Computed values

Task: estimate the BEEF-vdW result for C3BrN [P21/m].
Answer: mean atomic volume 22.1 Å^3/atom

Task: estimate the B3LYP result for ordered Mg0.5Cd0.5S [No. 115] (biaxially strained by -3.6% in the (001) plane, cell otherwise fixed).
Answer: calculated energy band gap 3.68 eV

Q: What does DFT-PBEsol give for Ta2TiCo9 [P-3m1]?
A: The calculated energy band gap is 0.00 eV.

Q: What does DFT-r2SCAN give for TeS [P1] (-3% biaxial strain in the (001) plane) (remark: doubtful: it relaxed to a cell whose proportions differ from the given one's by over 8%; without LO-TO splitting)?
A: The highest phonon wavenumber at q = 0 (without LO–TO splitting) is 425 cm-1.